Computed values

Formula & Space group & Theory & Result \\
\hline
Ga2Hf5C3 & R-3m, No. 166 & r2SCAN & plasma energy in r2SCAN 3.98 eV; resistivity at 300 K of a square wire 8 nm wide in r2SCAN 26.6 μΩ cm; phonon-limited resistivity at 77 K by Ziman's formula 3.76 μΩ cm; Drude lifetime of the electrons at 300 K in r2SCAN 14.6 fs; rise of the phonon-limited resistivity with temperature at 300 K in r2SCAN 0.373 % per K; ratio of the highest to the lowest resistivity by direction in r2SCAN 6.17 \\
Y8C3N & R-3m, No. 166 & r2SCAN & volume 22.6 Å³/atom \\
OsCs3O4 & Pnma, No. 62 & r2SCAN & shear modulus 13 GPa; Young's modulus 34 GPa \\
ScCa2O3 & Immm, No. 71 & isotropic Eliashberg theory in r2SCAN & superconducting temperature by isotropic Eliashberg theory 0.2 K \\
WCoPb2O6 & C2/m, No. 12 & r2SCAN+U & density 9.78 g/cm³; energy above competing phases 19 meV/atom \\
Ca2La2MgTi3O12 & P-1 & r2SCAN+rVV10 & density 5.12 g/cm³; energy above competing phases 17 meV/atom; cohesive energy 6.74 eV/atom \\
Rb2GeSe3(20-1) surface & C2/m, No. 12 & r2SCAN+rVV10 & surface energy 0.26 J/m2 \\
Tl3NbS4 & I-43m & r2SCAN+rVV10 & density 6.22 g/cm³; energy above competing phases -38 meV/atom; cohesive energy 4.04 eV/atom \\